First-principles data

compound & system & theory & remark & result \\
\hline
Cl_O in amorphous In-Ga-Zn-O (In:Ga:Zn = 3:2:1) & charge -1, as a chloride ion, with two electrons trapped near it, with Cl bonded to Ga at 2.32 Å, Ga at 2.61 Å, In at 2.65 Å, In at 2.93 Å & DFT (r2SCAN) & a learned potential made the glass & harmonic frequency of the defect's highest localized mode with the host clamped 264 cm^-1; Bader charge of that Cl -0.67 e \\
F_O in a-InGaZnO4 & charge -1, as a fluoride ion, with two electrons trapped near it, with F bonded to Zn at 2.04 Å, In at 2.26 Å, In at 2.64 Å & DFT (r2SCAN) & a learned potential made the glass; in a larger cell the conduction band may take its electrons & harmonic frequency of the defect's highest localized mode with the host clamped 356 cm^-1; Bader charge of that F -0.81 e \\
fluorine incorporated in place of oxygen in an amorphous In-Zn-O network (In-to-Zn ratio of 5 to 1) & charge -1, as a fluoride ion, with two electrons trapped near it, with F bonded to In at 2.13 Å, In at 2.15 Å, In at 2.51 Å & DFT (r2SCAN) & a learned potential made the glass; in a larger cell the conduction band may take its electrons & harmonic frequency of the defect's highest localized mode with the host clamped 365 cm^-1; Bader charge of that F -0.79 e \\